Computed values

We ran DFT-PBE on Ti$_{3}$Ta$_{2}$VN$_{6}$ [Amm2] and found that its formation enthalpy is -1.3 eV atom⁻¹.

When unstrained TiMn2 (MgZn2 type, P63/mmc) is measured, a = 4.831, c = 7.939 Å (X-ray diffraction). When TiMn2 [P63/mmc] (+1.2% biaxial strain in the (0001) plane) is calculated with DFT-PBE, the lattice parameter along the a axis is 4.793 angstrom, the c-axis lattice parameter is 7.745 angstrom, the theoretical density is 6.798 g/cm³, the mean distance to the closest neighbouring atom is 2.481 angstrom, the shortest Mn nearest-neighbour distance is 2.315 angstrom and the longest Mn–neighbour distance in the first coordination sphere is 2.479 angstrom.